When an In atom (neighbours O at 2.10, 2.13, 2.19, 2.26 and 2.55 Å; H at 1.78 Å; nearest metal Ga at 3.01 Å; 1.78 Å from the defect) at an O vacancy holding two H (charge 0; as two H on metals; the missing O was bonded to 2 In and 1 Ga; nearest metals Ga at 1.8 Å, In at 2.3 Å, Zn at 2.8 Å, In at 2.9 Å and Zn at 3.5 Å) in a-InGaZnO4 (cooling rate 270 K/ps) is calculated with HSE06 on r²SCAN geometries (remark: such values missed their lab check, which had only other elements; a learned potential made the glass; includes a lasting rearrangement of the glass), the QCC C_Q for In-115 is 368 MHz and the asymmetry parameter η of the electric field gradient tensor is 0.85.
When an In atom (bonded to 6 O; 2.73 Å from the defect) at interstitial H (charge +1; as a hydroxyl; nearest metals In at 2.5 Å, In at 2.6 Å, In at 2.7 Å, In at 2.7 Å and In at 2.7 Å) in a-In2O3 is calculated with HSE06 on r²SCAN geometries (remark: such values missed their lab check, which had only other elements; a learned potential made the glass), the QCC C_Q for In-115 is 373 MHz.
When an In atom (bonded to 6 O; 2.46 Å from the defect) at interstitial H (charge +1; as a hydroxyl; nearest metals Ga at 2.3 Å, Zn at 2.5 Å, In at 2.5 Å, Ga at 2.6 Å and Zn at 2.9 Å) in amorphous In-Ga-Zn-O (In:Ga:Zn = 2:1:2) is calculated with HSE06 on r²SCAN geometries (remark: such values missed their lab check, which had only other elements; a learned potential made the glass), the QCC C_Q for In-115 is -160 MHz.